DFT results

Formula  Space group  Case  Functional  E$_F$ − E$_V$ at 300 K [eV]  Fraction of dopant charge compensated by intrinsic defects [%]
ZnMg$_3$O$_4$  Pm$\bar{3}$m, cubic  density: 18, kelvin: 300, masses: electron 0.3 hole 6.54  the equilibrium of free and self-trapped holes  0.47  95